Crystal & Case & Functional & Remark & ΔE_seg, most stable site, referenced to the like site in bulk Al3Sc (negative for binding) [eV] \\
\hline
Cl substituting for Sc at the Σ11 (113)[1-10] symmetric tilt grain boundary in L12 Al3Sc & solute coverage 0.9 atoms/nm² & DFT-PBEsol & not checked against measurements & -1.45 \\